DFT results

formula  space group  method  ΔHf [eV/atom]
SnPt2SeS2  C2/m  r2SCAN  -0.46
SnIn6Te10  R-3m  r²SCAN+D3(BJ)  -0.36
Ge3Pb4C5  P3m1  PBEsol  0.96
RuCo2Si4  R-3m  HSE06  -0.24
Zr2AgNi3In2  P-4m2  PBEsol  -0.36
ScZnIn2  P4/mmm  PBEsol  -0.38
Sr3Rh7Cu2  R-3m  HSE06  -0.21
SnRe2S5Te  P3m1  rev-vdW-DF2  -0.19